BRbS3(001) slab (space group No. 14), 5.6 Å thick; r²SCAN; ionization potential (IP): 4.93 eV
Ba3O2S3Si (space group No. 35); r2SCAN+D3(BJ) (remark: doubtful); hole effective mass mh* harmonically averaged over directions: 0.675 m0
IO6RhSr (space group No. 149); r²SCAN; hole effective mass mh* harmonically averaged over directions: 3.545 m0
Fe2Te (space group No. 164), 2D sheet, 1-layer; r2SCAN+SOC; density of states N(E) averaged over approximately EF ± 0.2 eV: 0.593 states/eV per atom; largest local magnetic moment (spin contribution): 2.745 μB; largest magnitude of the atomic orbital moment μL: 0.064 μB